## otherwise H-terminated Si(001)-(2×1), reaction GeCl4(g) → GeCl3* + Cl* (dissociative adsorption) at neighbouring atoms of two dimers in one row (bare Si and bare Si), 2.36 nm² cell
r²SCAN+rVV10 results
d(Ge–Si) at the TS (bond formed): 2.96 angstrom
d(Cl–Si) at the TS (bond formed): 3.48 angstrom
TS bond length of the Ge–Cl bond that is cleaved: 2.17 angstrom
lower-bound estimate of the transition structure's imaginary frequency: 66 cm⁻¹